crystal; symmetry; functional; result
Ra₂InO₃F; P4/nmm, no. 129; r2SCAN; "electrons per atom (filled shells, In 5s) 0.6; band centre from the valence band top (filled shells, In 5s) -4.96 eV; electrons per atom (filled shells, In 5p) 0.8; band centre from the valence band top (filled shells, In 5p) -3.04 eV; electrons per atom (filled shells, O 2p) 5.2; band centre from the valence band top (filled shells, O 2p) -1.40 eV"
KTaP₂O₆(P₂O₇); P2₁2₁2₁, no. 19; r2SCAN; "electrons per atom (filled shells, K 3p) 6.0; band centre from the valence band top (filled shells, K 3p) -9.28 eV; electrons per atom (filled shells, Ta 5d) 2.3; band centre from the valence band top (filled shells, Ta 5d) -4.89 eV; electrons per atom (filled shells, P 3p) 1.1; band centre from the valence band top (filled shells, P 3p) -5.44 eV"